Computed values

Within r²SCAN, Zn2In3 (space group P63/mmc) is found to have a smallest zinc–zinc separation d_min of 2.55 Å and a closest Zn–In contact distance of 2.79 Å. CsLi2Ca2Br7 (space group I4/mmm, no. 139) was studied in r2SCAN + SOC, where its spin splitting of the valence band equals 0.00 meV, its VB spin-splitting coefficient α equals 0.00 eV Å, its SOC-induced conduction-band spin splitting equals 0.00 meV and its conduction-band spin-splitting coefficient α equals 0.00 eV Å.